First-principles data

non-crystalline Ta3N5, reaction Ta-N + CH3OH → Ta-OCH3 + H-N of one molecule with one Ta-N bond, site: 2.2 Å Ta–N bond (typical), attacked Ta CN 6 (N), leaving N with 4 Ta neighbours at 97°, 112° and 122° to the bond, empty glass before the molecule comes
functional: r²SCAN+rVV10
remark: a learned potential made the glass
QTAIM charge of the attacked Ta center: 2.64 e
partial charge (Bader) on the leaving N: -1.58 e